- (100) germanium with a 2×1 dimer reconstruction and every dimer atom singly F-terminated, etch step (*Ge)2(*GeF)GeF + HF(g) → (*Ge)(*GeF)GeF2 + *GeH (HF breaking the Ge-Ge back bond), 1.28 nm² cell: HSE06-D3(BJ)//r²SCAN+rVV10 (remark: r2SCAN+rVV10 missed its lab check on barriers) ΔE‡ relative to the adsorbed reactants 1.85 eV, E(TS) − E(separated reactants) 1.38 eV, back-reaction barrier 1.01 eV
- vitreous Al2O3, reaction Al-O + CH3OH → Al-OCH3 + H-O of one molecule with one Al-O bond, at one 1.81 Å bond picked as typical, with the attacked Al bonded to 4 O, and the leaving O to 4 Al at angles of 105°, 106° and 109° to the bond: rev-vdW-DF2 on r²SCAN+rVV10 geometries (remark: barely checked against measurements; a learned potential made the glass; other bonds change too; probably about 0.2 eV too low, to judge by coupled cluster on molecules; the search is unsure in glasses with a metal; includes the molecule's move from another atom, where it may react more easily; a higher saddle may lie on the way) activation energy Ea from the lowest-energy pre-reaction state at the bond 1.27 eV